{"formula": "bare W(110) surface", "case": "reaction Hf(NMe2)4 → Hf(NMe2)3* + NMe2* (Hf(NMe2)4 = tetrakis(dimethylamido)hafnium) at a full inhibitor layer of aniline (bound by aniline → C6H6N* + ½ H2; 2.7 per nm²), 1.48 nm² surface unit cell", "xc": "rev-vdW-DF2//r2SCAN+rVV10", "remark": "not checked against measurements; the inhibitors move aside, over an unknown barrier", "apparent activation energy relative to the separated reactants [eV]": 1.00, "activation energy from the adsorbed state [eV]": 1.82, "transition-state energy difference between the inhibited and uninhibited surfaces (inhibited − uninhibited, each at its best site) [eV]": 4.00, "final-state energy with products adsorbed, relative to reactants at infinite separation [eV]": -0.11}
{"formula": "amorphous HfO2 with 6.7 F per nm²", "case": "reaction Ru(tmm)(CO)3 → Ru(tmm)(CO)2* + CO (Ru(tmm)(CO)3 = tricarbonyl(trimethylenemethane)ruthenium) at a full inhibitor layer of aniline (bound by aniline → aniline*; 3.3 per nm²), less one molecule per cell,, 1.19 nm² cell", "xc": "rev-vdW-DF2//r2SCAN+rVV10", "remark": "not checked against measurements; one patch of a glass that a learned potential made; the slab has a lower form", "apparent activation energy relative to the separated reactants [eV]": 1.32, "activation energy from the adsorbed state [eV]": 1.96, "transition-state energy difference between the inhibited and uninhibited surfaces (inhibited − uninhibited, each at its best site) [eV]": 0.42, "final-state energy with products adsorbed, relative to reactants at infinite separation [eV]": 1.08, "overall energy change of reaction from isolated reactants to isolated products [eV]": 1.35}
{"formula": "bare TiN(100)", "case": "reaction Ru(tmm)(CO)3 → Ru(tmm)(CO)2* + CO* (Ru(tmm)(CO)3 = tricarbonyl(trimethylenemethane)ruthenium) at a full inhibitor layer of butanoic acid (bound by nPrCOOH → C4H7O2* + ½ H2; 5.6 per nm²), 1.78 nm² cell", "xc": "rev-vdW-DF2//r2SCAN+rVV10", "remark": "not checked against measurements; from a constrained structure, not a true saddle", "apparent activation energy relative to the separated reactants [eV]": 4.70, "transition-state energy difference between the inhibited and uninhibited surfaces (inhibited − uninhibited, each at its best site) [eV]": 5.00}
{"formula": "amorphous SiO₂ surface with an OH density of 4.1 nm⁻²", "case": "reaction O-H* + MoO2Cl2 → O-MoO2Cl* + HCl at a full inhibitor layer of benzoic acid (bound by PhCOOH + OH* → C7H5O2* + H2O; 3.4 per nm²), 1.45 nm² surface unit cell", "xc": "r2SCAN+rVV10", "remark": "not checked against measurements; one patch of a glass that a learned potential made; the slab has a lower form", "apparent activation energy relative to the separated reactants [eV]": 1.08, "activation energy from the adsorbed state [eV]": 1.56, "final-state energy with products adsorbed, relative to reactants at infinite separation [eV]": 0.99, "overall energy change of reaction from isolated reactants to isolated products [eV]": 0.73}
{"formula": "amorphous Al₂O₃ surface with an OH density of 7.2 nm⁻²", "case": "reaction MoCl5 → MoCl4* + Cl* at a full inhibitor layer of benzoic acid (bound by PhCOOH + OH* → C7H5O2* + H2O; 4.5 per nm²), less one molecule per cell,, 1.11 nm² surface unit cell", "xc": "r2SCAN+rVV10", "remark": "not checked against measurements; from a constrained structure, not a true saddle; one patch of a glass that a learned potential made; the slab has a lower form", "apparent activation energy relative to the separated reactants [eV]": 0.48, "activation energy from the adsorbed state [eV]": 1.24, "transition-state energy difference between the inhibited and uninhibited surfaces (inhibited − uninhibited, each at its best site) [eV]": 2.24}
{"formula": "bare Ru(0001) surface", "case": "reaction [C6H5S]* + Ru(tmm)(CO)3 → [C6H5S]Ru(tmm)(CO)2* + CO (Ru(tmm)(CO)3 = tricarbonyl(trimethylenemethane)ruthenium) at a full inhibitor layer of benzenethiol (bound by PhSH → C6H5S* + ½ H2; 1.9 per nm²), 1.57 nm² surface unit cell", "xc": "r2SCAN+rVV10", "remark": "not checked against measurements; from a constrained structure, not a true saddle", "apparent activation energy relative to the separated reactants [eV]": 0.50, "activation energy from the adsorbed state [eV]": 1.13}
{"formula": "bare Mo(110) surface", "case": "reaction Mo(CO)6 → Mo(CO)5* + CO* at a full inhibitor layer of octylphosphonic acid (bound by OctPO3H2 → PC8H18O3* + ½ H2; 5.9 per nm²), 1.54 nm² surface unit cell", "xc": "optB88-vdW//r2SCAN+rVV10", "remark": "not checked against measurements; from a constrained structure, not a true saddle; the inhibitors move aside, over an unknown barrier", "apparent activation energy relative to the separated reactants [eV]": 13.73, "activation energy from the adsorbed state [eV]": 14.22, "transition-state energy difference between the inhibited and uninhibited surfaces (inhibited − uninhibited, each at its best site) [eV]": 18.04}
{"formula": "bare Cu(111) surface", "case": "reaction [C6H6N]* + Ru(EtCp)2 → EtCp* + [C6H6N]Ru(EtCp) (Ru(EtCp)2 = bis(ethylcyclopentadienyl)ruthenium) at a full inhibitor layer of aniline (bound by aniline → C6H6N* + ½ H2; 5.4 per nm²), less one molecule per cell,, 1.48 nm² surface unit cell", "xc": "rev-vdW-DF2//r2SCAN+rVV10", "remark": "not checked against measurements; a higher saddle may lie on the way; a surface atom is drawn up, over an unknown barrier; an inhibitor lifts off the surface, over an unknown barrier; from a constrained structure, not a true saddle; the products lie above the transition state", "apparent activation energy relative to the separated reactants [eV]": 3.15}
{"formula": "a-Si₃N₄ surface bearing 4.3 NH₂ groups and 4.3 NH groups per nm²", "case": "reaction N-H* + Ru(EtCp)2 → N-Ru(EtCp)* + EtCpH (Ru(EtCp)2 = bis(ethylcyclopentadienyl)ruthenium) at a full inhibitor layer of 1,2-ethanedithiol (bound by ethanedithiol + NH2* → C2H5S2* + NH3; 3.4 per nm²), 1.16 nm² surface unit cell", "xc": "optB88-vdW//r2SCAN+rVV10", "remark": "not checked against measurements; an unconfirmed saddle; its edge-sharing tetrahedra may be unusually reactive; one patch of a glass that a learned potential made; the reference layer relaxed to a lower form; the slab has a lower form", "apparent activation energy relative to the separated reactants [eV]": 2.22, "transition-state energy difference between the inhibited and uninhibited surfaces (inhibited − uninhibited, each at its best site) [eV]": 0.92}
{"formula": "bare Pt(111)", "case": "reaction Ru(tmm)(CO)3 → C7H5O3Ru* + H* (by C-H scission; Ru(tmm)(CO)3 = tricarbonyl(trimethylenemethane)ruthenium) at a full inhibitor layer of acetic acid (bound by AcOH → C2H3O2* + ½ H2; 7.2 per nm²), 1.67 nm² cell", "xc": "optB88-vdW//r2SCAN+rVV10", "remark": "not checked against measurements; a structure isn't fully relaxed; an inhibitor lifts off the surface, over an unknown barrier; from a constrained structure, not a true saddle; includes a rearrangement of the surface; other bonds change too; the inhibitors move aside, over an unknown barrier", "apparent activation energy relative to the separated reactants [eV]": 3.46, "activation energy from the adsorbed state [eV]": 3.91, "transition-state energy difference between the inhibited and uninhibited surfaces (inhibited − uninhibited, each at its best site) [eV]": 5.67}